Computed values

Q: What does r²SCAN+rVV10 give for RuCo2NiSi8 (space group Cm)?
A: The density of states within about 0.4 eV of the Fermi level is 0.328 states/eV per atom.